DFT results

formula; system; method; remark; result
wurtzite GaN alloyed with B at 8.33% of the cation sites; (0001) film, -1% epitaxial strain, one Ga44B4N48 SQS supercell, single-domain state; r2SCAN+rVV10; -; "clamped-ion piezoelectric constant e33 -0.90 C/m²; internal-strain part of the piezoelectric constant e33 1.33 C/m²; clamped-ion elastic constant C33 506 GPa"
wurtzite AlN alloyed with Gd at 8.33% of the cation sites; (0001) film, -3% epitaxial strain, one Al44Gd4N48 SQS supercell, single-domain state; r2SCAN+rVV10; -; "clamped-ion piezoelectric constant e33 -0.64 C/m²; internal-strain part of the piezoelectric constant e33 1.68 C/m²; clamped-ion elastic constant C33 492 GPa"
AlN (wurtzite), Ca content 16.7% and Ti content 16.7% of cation sites; (0001) film, +3% epitaxial strain, one Al32Ca8Ti8N48 SQS supercell, single-domain state; r2SCAN+rVV10; -; "clamped-ion piezoelectric constant e33 -0.44 C/m²; internal-strain part of the piezoelectric constant e33 2.65 C/m²; clamped-ion elastic constant C33 342 GPa"
wurtzite Al0.75Sc0.25N with Lu on 8.33% of the cation sites; stress-free, one quasi-random Al32Sc12Lu4N48 cell, single domain; r2SCAN+rVV10; -; "clamped-ion piezoelectric constant e33 -0.49 C/m²; internal-strain part of the piezoelectric constant e33 2.90 C/m²; clamped-ion elastic constant C33 368 GPa"
wurtzite AlN with Hf on 6.25% of the cation sites and compensating vacancies on 2.08% of the cation sites; stress-free, one quasi-random Al44Hf3N48 cell, single domain; r2SCAN+rVV10; -; "clamped-ion piezoelectric constant e33 -0.45 C/m²; internal-strain part of the piezoelectric constant e33 2.16 C/m²; clamped-ion elastic constant C33 455 GPa"
wurtzite GaN with Sc on 33.3% of the cation sites, with the dopants filling whole columns along c; stress-free, Ga32Sc16N48 cell, single domain; r2SCAN+rVV10; -; "clamped-ion piezoelectric constant e33 -0.86 C/m²; internal-strain part of the piezoelectric constant e33 2.45 C/m²; clamped-ion elastic constant C33 359 GPa"
wurtzite AlN with Er on 8.33% of the cation sites; stress-free, one quasi-random Al44Er4N48 cell, single domain; r2SCAN+rVV10; -; "clamped-ion piezoelectric constant e33 -0.46 C/m²; internal-strain part of the piezoelectric constant e33 2.15 C/m²; clamped-ion elastic constant C33 440 GPa"
Y/Ta co-substituted Pca2₁ ZrO2 (Y on 3.12% of cation sites, Ta on 3.12% of cation sites); fully relaxed, one Zr30YTaO64 special quasirandom structure (SQS), single-domain, x_1 along the long axis and x_3 along P, with P referenced to fluorite; r2SCAN+rVV10; -; "clamped-ion piezoelectric constant e33 0.66 C/m²; internal-strain part of the piezoelectric constant e33 -2.35 C/m²; clamped-ion elastic constant C33 423 GPa"
wurtzite GaN alloyed with Sc at 16.7% of the cation sites; (0001) film, +3% epitaxial strain, one Ga40Sc8N48 SQS supercell, single-domain state; r2SCAN+rVV10; -; "clamped-ion piezoelectric constant e33 -0.74 C/m²; internal-strain part of the piezoelectric constant e33 2.65 C/m²; clamped-ion elastic constant C33 369 GPa"
Pca21-phase ZrO2 doped with 3.12% Al and 3.12% Ga (cation-site basis) and containing 1.56% compensating O vacancies (O-site basis); fully relaxed, one Zr30AlGaO63 special quasirandom structure (SQS), single-domain, x_1 along the long axis and x_3 along P, with P referenced to fluorite; r2SCAN+rVV10; functionals disagree widely; "clamped-ion piezoelectric constant e33 0.58 C/m²; internal-strain part of the piezoelectric constant e33 -2.09 C/m²"
polar orthorhombic (space group No. 29) Hf0.5Zr0.5O2 with Si on 3.12% of cation sites and uncompensated V_O on 3.12% of the O sublattice; fully relaxed, one Zr16Hf15SiO62 special quasirandom structure (SQS), single-domain, x_1 along the long axis and x_3 along P, with P referenced to fluorite; r2SCAN+rVV10; -; "clamped-ion piezoelectric constant e33 0.63 C/m²; internal-strain part of the piezoelectric constant e33 -1.90 C/m²; clamped-ion elastic constant C33 423 GPa"
polar orthorhombic (Pca21) ZrO2 with Ce on 6.25% of the cation sites; (001) thin film under 0% epitaxial strain, equal biaxial, one Zr30Ce2O64 SQS supercell, single-domain, Cartesian 1 along the longest lattice vector of the polar cell, 3 along +P with fluorite as the zero of polarization; r2SCAN+rVV10; -; "clamped-ion piezoelectric constant e33 0.66 C/m²; internal-strain part of the piezoelectric constant e33 -2.43 C/m²; clamped-ion elastic constant C33 417 GPa"
wurtzite Ga0.75Sc0.25N alloyed with Lu at 8.33% of the cation sites; 0 GPa, Ga32Sc12Lu4N48 quasirandom supercell, single configuration, one polar domain; r2SCAN+rVV10; -; "clamped-ion piezoelectric constant e33 -0.84 C/m²; internal-strain part of the piezoelectric constant e33 2.74 C/m²; clamped-ion elastic constant C33 359 GPa"
wurtzite GaN alloyed with In at 25% of the cation sites; 0 GPa, Ga36In12N48 quasirandom supercell, single configuration, one polar domain; r2SCAN+rVV10; -; "clamped-ion piezoelectric constant e33 -0.85 C/m²; internal-strain part of the piezoelectric constant e33 1.80 C/m²; clamped-ion elastic constant C33 418 GPa"
AlN (wurtzite), Ca content 12.5% and Zr content 12.5% of cation sites; 0 GPa, Al36Ca6Zr6N48 quasirandom supercell, single configuration, one polar domain; r2SCAN+rVV10; -; "clamped-ion piezoelectric constant e33 -0.48 C/m²; internal-strain part of the piezoelectric constant e33 2.49 C/m²; clamped-ion elastic constant C33 389 GPa"
GaN (wurtzite), Ca content 25% and Ge content 25% of cation sites; 0 GPa, Ga24Ca12Ge12N48 quasirandom supercell, single configuration, one polar domain; r2SCAN+rVV10; -; "clamped-ion piezoelectric constant e33 -0.71 C/m²; internal-strain part of the piezoelectric constant e33 1.83 C/m²; clamped-ion elastic constant C33 359 GPa"
wurtzite Al0.75Sc0.25N with compensating vacancies on 2.08% of the cation sites and compensating vacancies on 2.08% of the N sites; stress-free, one quasi-random Al35Sc12N47 cell, single domain; r2SCAN+rVV10; -; "clamped-ion piezoelectric constant e33 -0.41 C/m²; internal-strain part of the piezoelectric constant e33 2.88 C/m²; clamped-ion elastic constant C33 370 GPa"
polar orthorhombic (Pca21) ZrO2 with Sc on 6.25% of the cation sites and compensating vacancies on 1.56% of the O sites; (001) film at +1% biaxial strain, one quasi-random Zr30Sc2O63 cell, single domain, axis 1 the long one and 3 along the polarization as counted from fluorite; r2SCAN+rVV10; -; "clamped-ion piezoelectric constant e33 0.60 C/m²; internal-strain part of the piezoelectric constant e33 -2.34 C/m²; clamped-ion elastic constant C33 411 GPa"
Si,C-codoped wurtzite Al0.75Sc0.25N with 2.08% of the cation sites occupied by Si and 2.08% of the anion sites by C; 0 GPa, Al35Sc12SiCN47 quasirandom supercell, single configuration, one polar domain; r2SCAN+rVV10; -; "clamped-ion piezoelectric constant e33 -0.50 C/m²; internal-strain part of the piezoelectric constant e33 2.82 C/m²; clamped-ion elastic constant C33 390 GPa"
Pca21-phase Hf0.5Zr0.5O2 doped with 3.12% La and 3.12% Al (cation-site basis) and containing 1.56% compensating O vacancies (O-site basis); fully relaxed, one Hf15Zr15LaAlO63 special quasirandom structure (SQS), single-domain, x_1 along the long axis and x_3 along P, with P referenced to fluorite; r2SCAN+rVV10; -; "clamped-ion piezoelectric constant e33 0.55 C/m²; internal-strain part of the piezoelectric constant e33 -2.23 C/m²; clamped-ion elastic constant C33 421 GPa"
wurtzite AlN doped with 16.7% B on the cation sites, with the dopants aligned in continuous columns along the c axis; fully relaxed Al40B8N48 supercell, single-domain; r2SCAN+rVV10; -; "clamped-ion piezoelectric constant e33 -0.43 C/m²; internal-strain part of the piezoelectric constant e33 1.85 C/m²; clamped-ion elastic constant C33 509 GPa"
polar orthorhombic (Pca21) HfO2; (111) film at +2% biaxial strain, single domain, axis 1 the long one and 3 along the polarization as counted from fluorite; r2SCAN+rVV10; -; "clamped-ion piezoelectric constant e33 0.61 C/m²; internal-strain part of the piezoelectric constant e33 -2.02 C/m²; clamped-ion elastic constant C33 437 GPa"
Sc/Mo co-substituted Pca2₁ ZrO2 (Sc on 6.25% of cation sites, Mo on 3.12% of cation sites); fully relaxed, one Zr29Sc2MoO64 special quasirandom structure (SQS), single-domain, x_1 along the long axis and x_3 along P, with P referenced to fluorite; r2SCAN+rVV10; -; "clamped-ion piezoelectric constant e33 0.66 C/m²; internal-strain part of the piezoelectric constant e33 -2.56 C/m²; clamped-ion elastic constant C33 423 GPa"
polar orthorhombic (Pca21) Hf0.5Zr0.5O2 with Y on 12.5% of the cation sites, Ti on 6.25% of the cation sites and compensating vacancies on 3.12% of the O sites; stress-free, one quasi-random Hf13Zr13Y4Ti2O62 cell, single domain, axis 1 the long one and 3 along the polarization as counted from fluorite; r2SCAN+rVV10; -; "clamped-ion piezoelectric constant e33 0.46 C/m²; internal-strain part of the piezoelectric constant e33 -1.14 C/m²; clamped-ion elastic constant C33 438 GPa"
polar orthorhombic (Pca21) ZrO2 with Ge on 6.25% of the cation sites; (001) thin film under +1% epitaxial strain, equal biaxial, one Zr30Ge2O64 SQS supercell, single-domain, Cartesian 1 along the longest lattice vector of the polar cell, 3 along +P with fluorite as the zero of polarization; r2SCAN+rVV10; -; "clamped-ion piezoelectric constant e33 0.55 C/m²; internal-strain part of the piezoelectric constant e33 -2.62 C/m²; clamped-ion elastic constant C33 424 GPa"
wurtzite ZnO with La on 8.33% of the cation sites and compensating vacancies on 4.17% of the cation sites; stress-free, one quasi-random Zn42La4O48 cell, single domain; r2SCAN+rVV10; -; "clamped-ion piezoelectric constant e33 -0.68 C/m²; internal-strain part of the piezoelectric constant e33 2.02 C/m²; clamped-ion elastic constant C33 298 GPa"
wurtzite GaN with In on 16.7% of the cation sites; stress-free, one quasi-random Ga40In8N48 cell, single domain; r2SCAN+rVV10; -; "clamped-ion piezoelectric constant e33 -0.86 C/m²; internal-strain part of the piezoelectric constant e33 1.75 C/m²; clamped-ion elastic constant C33 433 GPa"
polar orthorhombic (Pca21) Hf0.5Zr0.5O2 with Mg on 3.12% of the cation sites and W on 3.12% of the cation sites; stress-free, one quasi-random Hf15Zr15MgWO64 cell, single domain, axis 1 the long one and 3 along the polarization as counted from fluorite; r2SCAN+rVV10; -; "clamped-ion piezoelectric constant e33 0.63 C/m²; internal-strain part of the piezoelectric constant e33 -2.23 C/m²; clamped-ion elastic constant C33 440 GPa"
wurtzite AlN with In on 33.3% of the cation sites; (0001) film at -3% biaxial strain, one quasi-random Al32In16N48 cell, single domain; r2SCAN+rVV10; -; "clamped-ion piezoelectric constant e33 -0.72 C/m²; internal-strain part of the piezoelectric constant e33 1.58 C/m²; clamped-ion elastic constant C33 479 GPa"
Al-doped polar orthorhombic (Pca2_1) HfO2 with Al on 6.25% of cation sites, compensating vacancies on 1.56% and uncompensated vacancies on 3.12% of the O sites; fully relaxed, one Hf30Al2O61 special quasirandom structure (SQS), single-domain, x_1 along the long axis and x_3 along P, with P referenced to fluorite; r2SCAN+rVV10; -; "clamped-ion piezoelectric constant e33 0.54 C/m²; internal-strain part of the piezoelectric constant e33 -1.69 C/m²; clamped-ion elastic constant C33 444 GPa"
Pca21-phase ZrO2 doped with 3.12% Gd and 3.12% Ga (cation-site basis) and containing 1.56% compensating O vacancies (O-site basis); fully relaxed, one Zr30GdGaO63 special quasirandom structure (SQS), single-domain, x_1 along the long axis and x_3 along P, with P referenced to fluorite; r2SCAN+rVV10; -; "clamped-ion piezoelectric constant e33 0.62 C/m²; internal-strain part of the piezoelectric constant e33 -1.97 C/m²; clamped-ion elastic constant C33 426 GPa"
polar orthorhombic (Pca21) HfO2 with Y on 6.25% of the cation sites and Nb on 6.25% of the cation sites; (001) film at -2% biaxial strain, one quasi-random Hf28Y2Nb2O64 cell, single domain, axis 1 the long one and 3 along the polarization as counted from fluorite; r2SCAN+rVV10; -; "clamped-ion piezoelectric constant e33 0.67 C/m²; internal-strain part of the piezoelectric constant e33 -1.49 C/m²; clamped-ion elastic constant C33 465 GPa"